First-principles data

TaNb5Cd3Ag (space group Amm2, #38)
functional: r²SCAN
average nearest-neighbor distance around Nb (CN = 8): 2.869 Å

Nb3WMo6 (space group Amm2, #38)
functional: r²SCAN
average nearest-neighbor distance around Nb (CN = 8): 2.781 Å